DFT results

| Formula | Space group | Case | Functional | Remark | Result |
|---|---|---|---|---|---|
| β-PbF2(111) | - | reaction Pb* + 2 F* + Hhfac(g) → Pb vacancy + PbF(hfac)(g) + HF(g) at a top Pb atom (originally bonded to 7 F), 1.35 nm² cell | HSE06-D3(BJ)//r2SCAN+rVV10 | r2SCAN+rVV10 missed its lab check on which materials etch; the vacancy's form may be peculiar to r2SCAN+rVV10 | ΔE_rxn per atom removed (overall reaction) 2.70 eV |
| low-density non-crystalline InGaZnO₄ (mass density 4.75 g/cm³) | - | Zn atom (bonded to 4 O; 2.66 Å from the defect) at interstitial H (charge +1; as a hydroxyl; nearest metals Zn at 2.3 Å, Zn at 2.4 Å, In at 2.6 Å, Zn at 2.7 Å and Ga at 2.9 Å) | LAK on r2SCAN geometries | such values missed their lab check; a learned potential made the glass | electric quadrupole interaction constant C_Q(⁶⁷Zn) -23.8 MHz |
| splitting of Si(CH₃)(OH)₂–OSi(OH)₃ (a cluster mimicking low-k organosilica) at the Si–O bond by HF under aqueous conditions | - | 3 further explicit waters, etchant at 1 mol/L, an alternative to the lowest path found, associative path | PBE0-D3(BJ)/SMD//B3LYP-D4 | this method missed its lab check | Gibbs free energy barrier at 25 °C (largest rise from the reactants or any preceding minimum) 73.8 kJ mol⁻¹ |
| the gas-phase reaction Si(NHtBu)(OMe)3 → Si(NH2)(OMe)3 + Me2C=CH2 | - | - | ωB97M-V//PBE0-D3(BJ) | not checked against measurements | enthalpy of activation at 298 K (one step) 297.5 kJ mol⁻¹; ΔG‡ (298 K, 1 bar), one step 295 kJ mol⁻¹; ΔG‡ (500 K, 1 bar), one step 293 kJ mol⁻¹; ΔG‡ (700 K, 1 bar), one step 292 kJ mol⁻¹ |
| Si dangling bond (backed by three O) near the interface of nitrided SiO2 on Si0.75Ge0.25(110) strained to Si | - | 6.1 Å into the amorphous SiO2 from interface 1, total charge 0, reaction: Si• + H2 → Si-H + H | RPBE | one path at one site in one model; the same calculation in HSE06 missed its lab check | forward activation energy 0.55 eV; reverse energy barrier 0.02 eV; reaction energy (negative = exothermic) 0.53 eV |
| hydroxylated α-Al2O3(0001), with 15.3 bridging OH per nm² | - | band of the antisymmetric Hf-Cl stretch of Cl bonded to Hf (one mode per cell) at the reacting site after the step O-H* + HfCl4 → O-HfCl3* + HCl, 1.4 nm² cell | rev-vdW-DF2 | not checked against measurements; the product may have lower forms; less sure, as it couples to atoms that were held | absolute IR intensity A per cell (E-field perpendicular to the surface) 4.9 km/mol |
| quartz (SiO₂) | #154 | F_O–Ge_Si, charge +1, atom: Ge with 3 O at 1.69 to 1.70 Å and 1 F at 1.95 Å, part of the defect | HSE06 ΔSCF on r2SCAN geometries | such values missed their lab check | Ge 2p core-level binding energy shift relative to substitutional Ge on the Si site in charge state 0 2.18 eV |
| gas-phase reaction Y(NiPr2)3 → YH(NiPr2)2 + iPrN=CMe2 | - | - | r2SCAN-D4//PBE0-D3(BJ) | not checked against measurements; the saddle lies below the separated products | enthalpy of activation at 298 K (one step) 85.9 kJ mol⁻¹ |
| Y2Cu2In | P4/mbm | r2SCAN structure | r2SCAN+SOC + Boltzmann transport with a constant relaxation time | the same calculation in r2SCAN missed its lab check on Hall coefficients for a constant mean free path | ordinary RH (B ∥ a, B → 0, 295 K) 0.865 ×10⁻¹⁰ m³/C; low-field ordinary Hall coefficient RH at 295 K for B ∥ c 2.56 ×10⁻¹⁰ m³/C; direction-averaged ordinary low-field Hall coefficient RH at 295 K (negative for electrons) 1.43 ×10⁻¹⁰ m³/C |
| amorphous InGaZnO_x (In/Ga/Zn molar ratio 2/1/2) | - | In atom (neighbours O at 2.08, 2.12, 2.14, 2.21 and 2.28 Å; nearest metal Zn at 3.05 Å; 3.85 Å from the defect) at interstitial H (charge +1; as a hydroxyl; nearest metals Ga at 2.3 Å, Zn at 2.4 Å, Ga at 2.5 Å, Ga at 2.9 Å and In at 3.3 Å) | HSE06 on r2SCAN geometries | such values missed their lab check, which had only other elements; a learned potential made the glass; includes a lasting rearrangement of the glass | ¹¹⁵In quadrupole coupling C_Q (eQV_zz/h) -171 MHz; EFG tensor asymmetry 0.77 |
| CrB-type WB | - | - | r2SCAN | not checked against measurements | area fraction of open FS sheets 93 %; relative Fermi surface area of closed electron-like pockets 7 % |
| amorphous InGaZnO_x (In/Ga/Zn molar ratio 1/3/6) | - | O atom (bonded to 2 Ga and 2 Zn; to 2 Ga and 1 Zn without the defect; 2.56 Å from the defect) at an O vacancy (charge +2; the missing O was bonded to 2 Ga and 1 Zn; nearest metals Ga at 1.8 Å, Zn at 2.0 Å, Ga at 2.7 Å, Zn at 3.0 Å and Zn at 3.5 Å) | r2SCAN | not checked against measurements; a learned potential made the glass; includes a lasting rearrangement of the glass; without the cell's charged background, about 0.2 eV higher per unit of positive charge; with the core hole its sign may differ | initial-state oxygen 1s core-electron binding energy minus its mean value in the film without defects 0.40 eV; initial-state O 1s core-level shift (CLS) from the same atom's binding energy in the pristine structure 0.41 eV |
| adsorbed O on the H-saturated Ge(110) surface, one H per surface Ge atom | - | coverage 0.74 per nm², reacted: OH (with H from the surface, on Ge) | rev-vdW-DF2//r2SCAN+rVV10 | not checked against measurements; other products may be lower | ΔE_ads, reactive, from the gas phase (exothermic < 0) -5.60 eV |
| HI* → H* + I* on Si-terminated tetragonal MoSi₂(112) with 14.5 preadsorbed O atoms per nm² | - | 1.24 nm² cell | harmonic transition-state theory on RPBE//rev-vdW-DF2 | the layer has a lower arrangement that the search missed; the surface itself rearranges; may include a further rebuilding of the surface; any barrier to entering the layer is left out | log10 of the reactive uptake coefficient at 300 °C, excluding site blocking by the layer -2.5 |
| amorphous Si3N4 with 4.3 NH2 and 4.3 NH per nm² | - | (3-aminopropyl)triethoxysilane adsorbed, 1.16 nm² cell | optB88-vdW//r2SCAN+rVV10 | not checked against measurements; crowded by its periodic images; one patch of a glass that a learned potential made; the slab has a lower form | adsorption energy of the intact molecule, negative when bound -1.55 eV |
| amorphous InGaZnO_x (In/Ga/Zn molar ratio 2/2/1) | - | O atom (bonded to 2 In and 1 Ga; 1.73 Å from the defect) at interstitial H (charge +1; as a hydroxyl; nearest metals Ga at 2.2 Å, Ga at 2.5 Å, Ga at 2.7 Å, In at 2.8 Å and Ga at 3.3 Å) | LAK on r2SCAN geometries | such values missed their lab check; a learned potential made the glass | C_Q(¹⁷O) 3.43 MHz |
| clean RuAl(110) surface | - | Hf atom (bonded to 4 Cl, and to Al of the surface) of intact adsorbed HfCl4, coverage 1.00 per nm² | RPBE ΔSCF on r2SCAN+rVV10 geometries | not checked against measurements; at best metastable, as a reacted form is lower; less sure for a transition metal in a compound | Hf 4f7/2 BE shift from Hf with 4 bonded Cl neighbors in HfCl₄ vapor (WF of the adsorbate-free surface added) -3.86 eV |
| chlorine-terminated silicon (100)-(2×1) with singly capped dimer atoms and 3.4 × 10¹⁴ cm⁻² of fluorine in place of chlorine | - | recoil ejection of F from the surface, kick along the outward normal to the F atom, which has 1 F-Si bond to the surface and lies 0.42 Å below the highest atom, 1.18 nm² cell at 0 K | r2SCAN+rVV10 on r2SCAN geometries | the same calculation in r2SCAN missed its lab check on differences between elements' cohesive energies | unrelaxed binding energy of F (cost of removal as a neutral atom, all atoms fixed) 5.79 eV |
| hydrogenated amorphous silicon nitride (SiN:H) with 20% H (modelled as Si44N62H26) | - | one CH4 molecule, at one cell's bottleneck, in a ring of 9 Si and 9 N atoms, centred 1.72 Å from the nearest atom of the undisturbed glass, closest contact H to H 1.74 Å | PBE0-D3(BJ) on r2SCAN+rVV10 geometries | not checked against measurements; the glass is a bond-switching model | overall permeation barrier along the optimal minimum-energy path (MEP) through the glass, referenced to the isolated gas species 1.50 eV; bottleneck energy of the easiest diffusion path through the glass, relative to the most stable site 1.93 eV |
| the transition state in the aqueous oxidation of the Ge-H bond of GeH2(GeH3)-H (a cluster model of germanium) by peracetic acid | - | 3 further explicit waters, etchant at 1 mol/L, one-step oxidation; at this point: Ge-O forms, H-O forms, Ge-H breaks, O-O breaks and 2 H transfers | B3LYP-D4/C-PCM | - | length of the Ge–H bond to the leaving group 1.634 Å; imag. freq. (abs. value) 796 cm-1; r(Ge–O, forming) 2.976 Å; attack angle relative to the bond to the leaving group 10 degrees |
| Na₂Ca₂Ta₃O₁₀ (sodium calcium tantalum oxide) | #139 | r2SCAN structure | r2SCAN+SOC | - | ballistic conductance per unit area across the (001) plane 0.00221 ×10¹⁵ S/m²; ballistic conductance per unit area across the (100) plane 0.190 ×10¹⁵ S/m²; ballistic conductance per unit area across the (110) plane 0.195 ×10¹⁵ S/m²; ballistic conductance per unit area across the (101) plane 0.189 ×10¹⁵ S/m²; ballistic conductance per unit area across the (111) plane 0.194 ×10¹⁵ S/m² |
| dissociative electron capture by gaseous RuHCl₂ to give RuHCl + Cl⁻ | - | - | r2SCAN-D4//ωB97X-D3(BJ) | not checked against measurements; a ground state's spin is unsure | thermochemical threshold at 0 K 0.53 eV |
| gas-phase reaction Zr(N(CH3)2)4 + HOSiH2OSiH2OH → Zr(OSiH2OSiH2OH)(N(CH3)2)3 + HN(CH3)2 | - | path: proton relay through the neighboring OH; second reactant: a molecular model of a pair of neighbouring silanols; surface modeled: silica | r2SCAN-D4//ωB97X-D3(BJ) | not checked against measurements; the direct proton transfer may be lower | enthalpic barrier at 298 K from infinitely separated reactants along the singlet reaction path -76.8 kJ mol⁻¹ |
| an O vacancy with added Cl near the interface of orthorhombic Hf0.5Zr0.5O2(100) on amorphous SiO2 | - | 0.3 Å into the orthorhombic Hf0.5Zr0.5O2 from interface 1 | HSE06 | one site in one model; this method missed its lab check | Fermi-contact term A_iso for Zr-91, atom of highest spin density, q = 0 115.9 MHz |